Calculated properties

Compound	Case	Theory	Remark	Relative TS energy ΔE_TS (w.r.t. the gas-phase reactant and guest-free glass) [eV]
densified non-crystalline SiO2	reaction Si-O + NH3 → Si-NH2 + H-O of one molecule with one Si-O bond, at a typical Si–O–Si linkage of 137°, breaking bond 1.62 Å, target Si bonded to 4 O, leaving O to 2 Si	r²SCAN+rVV10	barely checked against measurements; the glass is a bond-switching model; probably about 0.2 eV too low, to judge by coupled cluster on molecules; the attacked bond doesn't fully break	2.31